At the HSE06 level, ordered K1.5Na1.5Ni2O4 (P1, No. 1) (temperature: 300) (remark: without scattering by spins) shows a BTE-calculated κ_latt in the direction of easiest heat flow at 300 K (DFT-HSE06) of 3.01 W/m·K, a mean lattice contribution to the thermal conductivity at 300 K with all elements monoisotopic (Boltzmann equation, HSE06) of 1.85 W/m·K, a lattice contribution to the a-axis thermal conductivity at 300 K (HSE06 + BTE) of 0.97 W/m·K, a κL along b at 300 K (BTE, HSE06) of 1.07 W/m·K and a c-axis lattice thermal conductivity at 300 K from the Boltzmann transport equation with HSE06 of 3.01 W/m·K.